First-principles data

FeMn2Pt2Ni4 (Immm); PBEsol (remark: not the ground state); energy of mixing ΔE_mix (reference states: FePt4Ni4 and FeMn4Ni4, both in space group I4/mmm): -31.63 meV atom⁻¹; Hill-averaged Poisson ratio: 0.292; longitudinal sound speed in the polycrystalline material: 4.938 km s⁻¹; transverse sound velocity vt of the polycrystalline aggregate: 2.676 km s⁻¹; Debye temperature from elastic wave velocities: 389.2 K
LuInN2 (I41/amd); PBEsol; V/N: 13 Å^3/atom
ordered Sc0.75Al0.25N (Cmmm); PET-OMAD-S (machine-learned potential); formation enthalpy: -1.8 eV atom⁻¹
B3 BeTe; MS1; formation enthalpy: -0.5 eV atom⁻¹
Pb2AlNbO6 (Fm-3m), +3.6% shear strain between [001] and [110]; SevenNet-l3i5 (machine-learned potential); strain energy: 4.583 meV atom⁻¹; shear stress: 3.263 GPa
LiPd2Au9 (P-3m1); HSE06; V/N: 17 Å^3/atom
MoPdGeSi (Pmn21); r2SCAN+D3(BJ)-ATM; formation enthalpy: -0.2 eV atom⁻¹
SrCdSn2O6 (R3); PBEsol; formation enthalpy: -1.9 eV atom⁻¹
Ti2Co (I4/mcm); PBEsol; average DOS within approximately ±0.4 eV of the Fermi level: 1.345 states/eV per atom; highest zone-center phonon frequency of the computed cell: 295.8 cm^-1
AgCu5 (P4/mmm); PBEsol; bulk modulus: 156 GPa
SrScIn (P4/nmm); PBEsol; V/N: 31 Å^3/atom
Fr3At2IBr3Cl3 (Cm); r2SCAN; lowest q = 0 optical phonon frequency ν_opt (minus sign if imaginary): 25.56 cm^-1; direction-averaged optical dielectric constant: 3.418; mean long-wavelength refractive index: 1.849
Rh2NiAl (P4/mmm); r2SCAN; a-axis lattice constant: 4.095 Å; lattice parameter c: 3.022 Å; mass density: 9.549 g/cm³; mean NN distance: 2.545 Å
Ba2AgCuTe2F2 (P-4m2); mTASK; effective mass of electrons: 0.34 m₀
Fe3Ge (Pm-3m), +1.6% biaxial strain in the (001) plane, other dimensions held; r2SCAN; computed energy band gap: 0.0 eV
Sb3AlN3P (P3m1); MACE-MPA-0 (machine-learned potential) (remark: doubtful: it relaxed to a cell whose proportions differ from the given one's by over 8%); Hill shear modulus: 11.00 GPa; isotropic Young's modulus in the Voigt–Reuss–Hill (VRH) scheme: 29.40 GPa; second-order elastic constant C11: 93.34 GPa; second-order elastic constant C12: 44.49 GPa; second-order elastic constant C13: 12.94 GPa; second-order elastic constant C33: 22.15 GPa
ordered Mo0.25W0.75N2 (P-6m2); HSE06; hole effective mass (harmonic mean over directions): 0.386 m₀; Hill shear modulus: 253.6 GPa; isotropic Young's modulus in the Voigt–Reuss–Hill (VRH) scheme: 625.8 GPa; second-order elastic constant C11: 638.1 GPa; second-order elastic constant C12: 202.5 GPa; second-order elastic constant C13: 211.6 GPa
LuInB2O6 (R-3); r2SCAN; hole effective mass (harmonic mean over directions): 1.516 m₀
Hf2VC2 (R-3m); MS1; average DOS within approximately ±0.2 eV of the Fermi level: 0.601 states/eV per atom
La2In2O2Se3S (Pmc21); HISS; computed energy band gap: 2.4 eV
LaIrSiC (P4/nmm); OFR2; V/N: 17 Å^3/atom
TiAuZn (P4mm); HSE06; average DOS within approximately ±0.2 eV of the Fermi level: 0.380 states/eV per atom; spin polarization around the Fermi energy: 17.77 %; max. atomic spin moment ms: 0.899 μ_B
BaAl2Ge2 (I4/mmm); BEEF-vdW (remark: doubtful: it relaxed to a cell whose proportions differ from the given one's by over 8%); formation enthalpy: -0.4 eV atom⁻¹
In6NP4As (R3), +2% biaxial strain in the (0001) plane; LDA; V/N: 24 Å^3/atom